[HSE06 hybrid DFT] orthorhombic In2S2Se (Immm, no. 71), fixed Sc2S2Se cell: mean nearest-neighbor separation = 2.596 Å, average distance from the In site to its 6 nearest neighbors = 2.614 Å
[r2SCAN meta-GGA] zincblende InSb (F-43m, no. 216), under biaxial strain of +4.5% in the (111) plane, other dimensions fixed: mean nearest-neighbor separation = 2.884 Å, minimum first-shell distance around Sb = 2.884 Å, longest Sb bond length in the first coordination shell = 2.938 Å